Calculated properties

Compound, Case, Functional, Remark, "Minimum E_form over sites (q = -1, hydroxyl next to 2 trapped electrons) [eV]"
H at an interstitial site in amorphous In-W oxide (In:W = 14:1 at. ratio), "156-atom model no. 3, E_F = E_CBM, chemical potential from ½H₂", DFT-HSE06, a learned potential made the glass; not checked against measurements; the trap may ionise in a larger cell, 0.41
H at an interstitial site in amorphous In-Si oxide (In:Si = 5:1 at. ratio), "155-atom model no. 6, E_F = E_CBM, chemical potential from ½H₂", HSE06 (relaxed in HSE06), a learned potential made the glass; not checked against measurements; includes a lasting rearrangement of the glass, -0.49